Compound; Case; Functional; Remark; Zero-point correction to the joint adsorption energy of both molecules before they react [eV]
GaN(0001), with three F for every four top Ga atoms; etch step *GaF2 + *N + HF(g) + HF(g) → *GaF2-F + *N-H + HF(g) (HF splitting its H-F bond over GaF2 and N, with a second HF as the proton's relay), 1.05 nm² cell; r²SCAN+rVV10; the polar slab has an unscreened field; 0.10